monoclinic Co-Pt-Cu-Al compound Co₂PtCu₁₂Al (space group C2/m, monoclinic), point defect Al_Co×, pure-element reservoirs, 32-atom supercell; MACE-MPA-0 (machine-learned potential); formation energy E_f -1.4 eV
cubic Bi-Pd compound Bi₂Pd (space group Fm3̄m, cubic), point defect V_Pd×, supercell of 24 atoms, under palladium-rich conditions; PET-MAD-S 1.6 (machine-learned potential); formation energy E_f 1.0 eV
trigonal CsAgZrF₆ (cesium silver zirconium fluoride) (space group P312, trigonal), point defect V_F×, pure-element reservoirs, 54-atom supercell; DFT-PBEsol; formation energy E_f 5.1 eV
Ti4Nb3Pd (space group Pmmm), neutral Nb vacancy (site 2 of 2), 32-atom cell, from the pure elements; hybrid DFT (HSE06) (remark: doubtful: it includes the strain energy of another functional's geometry); formation energy E_f 1.3 eV